Calculated properties

r2SCAN predicts that Si-for-Al substitution at the CSL interface of IrAl(110) and WC-type TaN(0001) (Ta-terminated) (one solute atom per 1.14 nm², with TaN strained -0.4% and -4.2% to fit a 9:16 surface-cell match at 5.9° rotation) (remark: not checked against measurements; an idealized interface, with no sites tried inside the TaN; the host has moments that may be an artifact; the conductor would break within itself first) has an E$_{seg}$,FS (substitutional site in bulk IrAl, solute on the IrAl fracture surface, negative if favourable) of -1.29 eV.